{"formula": "Pt adatom on free-standing 1H-MoS2 monolayer with a MoS_3 vacancy cut from the upper face, one Mo removed with three of its S neighbours", "xc": "rev-vdW-DF2 on r2SCAN+rVV10 geometries", "remark": "the same calculation in r2SCAN+rVV10 missed its lab check", "binding energy (at its deepest site, against the free atom, positive if bound) [eV]": 6.68, "energy relative to the free atom (at the transition state for passing through) [eV]": -4.98, "energy relative to an adatom on the pristine sheet (at its deepest site) [eV]": -3.59, "energy relative to an adatom on the pristine sheet (at the transition state for passing through) [eV]": -1.90}
{"formula": "aluminium", "sg": "Fm-3m, No. 225", "case": "Cu_Al + O_i defect complex, 108-site supercell, 3.33 Å apart, sharing 2 host neighbours, O beside 4 Al", "xc": "PBEsol on rescaled r2SCAN geometries", "remark": "not checked against measurements; takes r2SCAN's k-mesh correction, which is too large for this functional; may not be converged with the k-mesh", "binding energy (positive if they attract) [eV]": 0.039}